HSE06 on r²SCAN geometries predicts that SiGe (F-43m) with Se on 6.25% of the Si sites (1.5×10²¹ cm⁻³) (ordered alloy, periodic array of neutral dopants, at the undoped r2SCAN lattice, site symmetry -43m, no spin-orbit coupling) (remark: not checked against measurements) has a theoretical host bandgap before doping of 1.091 eV.

RPBE on r²SCAN geometries predicts that Ni diffusion by exchange with a vacancy in IrSi (space group No. 62) (substitutional on the Ir site, paired with an Ir vacancy, b < a < c setting) (remark: not checked against measurements; an upper bound; activation energies built on it missed their lab check) has an E$_m$ along [010] of 2.73 eV, an upper-bound migration barrier for diffusion in the (100) plane of 2.73 eV, an upper-bound activation energy for migration in three dimensions of 2.82 eV and a maximum saddle-point energy of the dopant-moving jumps, with the lowest dopant–vacancy pair as zero of 2.28 eV.

ωB97M-V/C-PCM//B3LYP-D4 predicts that the aqueous cleavage of the Si-O bond of Si(OSiH3)2(CH3)-OSiH3 (a cluster model of a low-k organosilicate) by water (helped by acetic acid) (3 further explicit waters, etchant at 1 mol/L, an alternative to the lowest path found, associative path) (remark: this method missed its lab check) has an overall free-energy barrier ΔG‡ (25 °C, largest climb from the reactants or any earlier minimum) of 114.5 kJ mol⁻¹.

RPBE + harmonic transition-state theory on rescaled r²SCAN geometries and vibrations gives interstitial B (B$_\text{i}$) diffusion in Ta$_2$AlC (space group No. 194) (ground state B_C with the C atom pushed out, fast direction lying in (001), p(B$_2$H$_6$) = p(H$_2$) = 1 bar, infinite dilution, compound formation suppressed) (remark: not checked against measurements; the lowest interstitial has a host atom off its site, which may take a high barrier to reach; in the undisturbed crystal it would dissolve less, bind to vacancies more strongly and perhaps move faster; reaching this path from the most stable site may cost more; beyond the dilute limit, so only a formal value) a base-10 logarithm of the permeability in atoms per meter per second at 400 °C of 10.8 and a base-10 logarithm of the permeability in atoms per meter per second at 800 °C of 17.1.

r²SCAN+rVV10//rev-vdW-DF2 predicts that dissociation of adsorbed H$_2$ into 2 adsorbed H on Ru(0001) precovered with 1.9 hexafluoroacetylacetonate per nm² (1.59 nm² cell, hfac: hexafluoroacetylacetonate) (remark: the same calculation in rev-vdW-DF2 missed its lab check on clean surfaces' barriers; the clean surface's value is doubtful; the clean surface's cell may differ in width) has a ΔΔE_TS (covered − clean, each vs. gas phase) of 0.01 eV.

r²SCAN+rVV10 predicts that one N2 molecule in amorphous Sc$_2$O$_3$ network (at rest in the lowest-energy site of one cell, centered 1.29 Å from the nearest atom of the pristine glass, shortest contact N–Sc 2.36 Å) (remark: a learned potential made the glass; bonds of the glass change; for the intact gas, which may also react with the glass) has an overall charge on the molecule by Bader partitioning of -0.18 e, a molecular bond length d of 1.118 Å, a maximum atomic displacement of the glass of 2.45 Å, an E$_{strain}$ (glass) of 1.04 eV and a strain energy still stored in the matrix after removal of the gas species of 0.66 eV.

DD-PBE0 on HSE06 geometries gives Mg on Zr's site next to a vacancy of O in monoclinic ZrO2 (space group P21/c) (charge -1, spin 1/2, on the O site with 3 Zr at a mean 2.09 Å, about C1 symmetry, nucleus: Zr with 6 O at 2.04 to 2.26 Å, with the most spin) (remark: not checked against measurements) a C$_Q$(⁹¹Zr) of -48.2 MHz.

GGA-PBEsol gives the band of the skeletal bend at C bonded to three C and N (mixed with the motion of the slab's own bonds; the lower in wavenumber of 2 such; 3 modes per cell) at the reacting site after the step Si-H* + Mo(NtBu)2(NMe2)2 → Si-Mo(NtBu)2(NMe2)* + HNMe2 on Si(100)-(2×1)-H phase with all dimers doubly occupied as H–Si–Si–H (1.2 nm² supercell) (remark: not checked against measurements; the product may have lower forms) an out-of-plane IR intensity per cell of 0.3 km/mol.

RPBE on rescaled PBEsol geometries predicts that an isolated 2.94 nm thick (100) slab of Ni (space group No. 225) (17-atomic-layer-thick film) (remark: this method missed its lab check on elements' work functions) has an electron work function of 4.72 eV.

PBEsol on HSE06 geometries gives interstitial H (charge -1; 1.0 Å into the amorphous Si3N4 from the interface at the N face (000-1) of GaN; nearest its centre are H at 0.0 Å, Si at 1.5 Å and H at 2.2 Å) in a stack of Si3N4 on the polar faces of GaN (remark: atoms' shifts narrowly missed their lab check; one small model of the interface) an initial-state Si 2p binding energy shift due to the defect, for a single atom 1.5 Å from the defect centre of -1.20 eV, an initial-state N 1s core-level shift (CLS) in binding energy due to the defect for a single atom at 2.3 Å from its centre (lower in value of 2 inequivalent sites there) of -1.59 eV, a change in N 1s binding energy on introducing the defect (initial-state model, single atom, higher in value of 2 kinds of site 2.3 Å from the defect centre) of -1.08 eV, an initial-state N 1s binding energy shift due to the defect, for a single atom 2.6 Å from the defect centre of -0.35 eV, an initial-state N 1s binding energy shift due to the defect, for a single atom 2.7 Å from the defect centre of -0.55 eV and an initial-state Ga 2p binding energy shift due to the defect, for a single atom 2.8 Å from the defect centre of -0.44 eV.

DD-PBE0 on HSE06 geometries predicts that a substitutional La impurity at the Hf site adjacent to a substitutional Si impurity at the Hf site in HfO$_2$ (space group No. 29) (charge 0, spin 1/2, about C1 symmetry, nucleus: La with 8 O at 2.32 to 2.90 Å, part of the defect, 4.54 Å from the atom with the most spin) (remark: a lower, rearranged state exists; the electron may be partly the host's own; the isotropic part lacks core polarization) has an isotropic hyperfine constant a$_{iso}$ of ¹³⁹La of 30.0 MHz and an axial component T of the ¹³⁹La A-tensor (A∥ = a$_{iso}$ + 2T) of 9.48 MHz.

r²SCAN predicts that an O atom (bonded to 2 In and 1 Ga; 2.97 Å from the defect) at an O vacancy (charge 0; the missing O was bonded to 3 In and 1 Zn; nearest metals In at 1.9 Å, In at 2.2 Å, Zn at 2.5 Å, In at 2.6 Å and Ga at 3.2 Å) in amorphous In-Ga-Zn-O (In:Ga:Zn = 4:1:1) (remark: such values missed their lab check; a learned potential made the glass) has a C_Q(¹⁷O) of 3.87 MHz and an electric field gradient asymmetry parameter of 0.47.

PBEsol on HSE06 geometries predicts that a substitutional F impurity at the O site adjacent to an interstitial H atom in cubic Y$_2$O$_3$ (charge -1, spin 1/2, about C1 symmetry, nucleus: H with 4 Y at 2.30 to 2.43 Å, 1 F at 2.48 Å and 4 O at 2.55 to 2.63 Å, part of the defect, 4.5 Å from the atom with the most spin) has an A$_{iso}$(¹H) of 0.59 MHz, an electron–nuclear dipolar coupling A$_{dip}$ of ¹H (A∥ = A$_{iso}$ + 2A_dip) of 0.35 MHz and a net spin within the atom's Voronoi cell of 0.000 electrons.

HSE predicts that a substitutional Y impurity at the Al site adjacent to an O vacancy in α-Al$_2$O$_3$ (net spin moment: 1 μB for charge +3, 0 μB for charge +2) (remark: such values missed their lab check) has an effective vibrational energy ħΩ of the charge +3 state along the +3/+2 configuration coordinate of 55 meV, a Franck–Condon relaxation energy in charge state +2 after a vertical transition from charge state +3 of 1.56 eV, a Huang–Rhys factor S for relaxation in charge state +2 from the geometry of charge state +3 of 22, an effective vibrational energy ħΩ of the charge +2 state along the +3/+2 configuration coordinate of 63 meV and a photoluminescence linewidth at 0 K for recombination of a conduction-band electron with the defect in charge state +3 of 0.80 eV.

HSE predicts that a Ge dangling bond with three Ge back-bonds in the near-interface region of Ge(001) covered by SiO$_2$ (0.7 angstroms inside the germanium from interface 1) (remark: one site in one model) has a total spin magnetic moment (q = +1) of 0.00 μB, a minimum bond length at the Ge atom (Ge–Ge bond), charge state +1 of 2.416 Å and an atomic charge of Ge in the intrinsic atomic orbital basis, charge state +1 of 0.24 e.

r²SCAN+rVV10 gives one H2O molecule in amorphous Na2Si2O5 (at one cell's lowest site, centred 2.28 Å from the nearest atom of the undisturbed glass, closest contact H to O 1.58 Å, at rest) (remark: a learned potential made the glass; bonds of the glass change; for the intact gas, which may also react with the glass) an overall charge on the molecule by Bader partitioning of -0.08 e, a length of the molecule's longest bond of 1.009 Å, a maximum atomic displacement of the glass of 0.90 Å and an E$_{strain}$ (glass) of 0.51 eV.

RPBE predicts that diffusion of the interstitial C along the coincidence interface of Si-terminated CoSi2(111) with β-Si3N4(0001) (coincidence-site match of 4:1 surface cells, θ = 0°, Si$_3$N$_4$ strain -1.2%, -1.2%) (remark: the same calculation in r2SCAN missed its lab check; an idealized interface; the defect's lowest form includes an antisite, and might come apart; some host atoms leave their sites in the lowest form; depends on the coverage, as the cell is narrow) has a lowest-direction migration energy relative to bulk of 0.28 eV and a migration barrier in the easiest direction minus the bulk's, plus the segregation energy of -0.64 eV.

rev-vdW-DF2 predicts that the reaction Ni(EtCp)2* → Ni(cyclo[C(CHCH3)CHCHCHCH])(EtCp)* + H* on Ni/Si-terminated NiSi(111) precovered with 2.6 Si per nm² (1.54 nm² surface supercell) has a stretched C-H bond length in the TS geometry (bond breaking) of 1.63 Å, an abs(ν$_{imag}$) at the TS, rigid slab of 551 cm^-1, a q$_{Bader}$(ads) at the TS of -0.64 e and a change in forward activation energy on including zero-point energy of -0.19 eV.

r²SCAN+rVV10 gives the band of the C-H stretch of CH bonded to two C and Ru (the higher in wavenumber of 2 such; one mode per cell) at the reacting site after the step Ru(chd)(CO)3 → Ru(chd)(CO)2* + CO (chd = 1,3-cyclohexadiene) on (101)-oriented alpha-cristobalite SiO$_2$ with 4.9 Q3 Si-OH surface sites per nm² (1.6 nm² supercell) (remark: not checked against measurements; the product may have lower forms) an out-of-plane IR intensity per cell of 3.4 km/mol.

r²SCAN+rVV10 gives the reaction Si-H + NH3 → Si-NH2 + H2 of one molecule with one Si-H bond in H$_{12}$Si$_{108}$ model of a-Si:H with 10% H (at one 1.5 Å bond picked as typical, with the attacked Si bonded to H at 1.50, Si at 2.30, Si at 2.32 and Si at 2.32 Å, and the leaving H to 1 Si, in the product) (remark: a learned potential made the glass) a distance from the molecule-derived N to the attacked Si site of 1.74 Å.

r²SCAN gives substitutional Bi adjacent to substitutional C in diamond-cubic Ge (space group No. 227) (at the measured lattice, charge -1, C3v symmetry, local vibrational mode: the highest of 2, 2-fold degenerate) (remark: the structure may be metastable in r2SCAN; may depend on the cell's size and k-points) a harmonic vibrational frequency shift on substituting ¹³C for the defect's ¹²C of -21.3 cm^-1.

LDA on r²SCAN+rVV10 geometries predicts that a free-standing (110) film of 6 cation layers cut from tetragonal (P42/nmc) Hf0.5Zr0.5O2 (indexed on a 3.6 × 3.6 × 5.2 Å cell, Hf and Zr in alternate planes, with 2 × (O added as a peroxide) on each face per 26 Å² cell) (remark: not checked against measurements; it may have no barrier to the lower form; only metastable) has a surface energy γ (mean of both faces, relative to the crystal and free O2 at 0 K) of 1.5 J/m² and an E − E$_{ref}$ (ref.: bulk monoclinic P21/c with isolated O$_2$ at 0 K) of 503.8 meV per cation.

r²SCAN gives Pt at the Σ5 (210)[001] symmetric tilt grain boundary in fcc Rh (substituting for Rh 1.8 Å from the boundary plane, one solute atom per 0.81 nm²) (remark: this method missed its lab check) a segregation energy relative to a substitutional site in bulk Rh (negative = favorable segregation) of -0.12 eV.

ωB97X-D3(BJ) predicts that the transition state of the gas-phase abstraction AlH(CH3)2 + F → AlH(CH2)(CH3) + HF (doublet path) has an interatomic distance R(C-H) of the cleaving bond of 1.70 Å, a C-H Mayer bond order (breaking bond) of 0.26, a forming F–H bond length of 1.02 Å and a Mayer bond order of the developing fluorine–hydrogen bond of 0.69.